Simulation summary

compound, space group, system, functional, shortest interatomic distance to Mn at the core [Å], "Löwdin Q(Mn), core site [e]", lowest-energy site to core center distance [Å], excess Voronoi volume of its most stable site in the clean dislocation core [%]
Ta (tantalum), "Im3̄m, #229", "Mn substituting for Ta at a ⟨100⟩ edge dislocation, slip vector ⟨100⟩ on (011), line sense along ⟨011⟩, one defect per 9.3 Å of dislocation length", GGA-PBEsol, 2.48, 0.33, 1.3, -9.6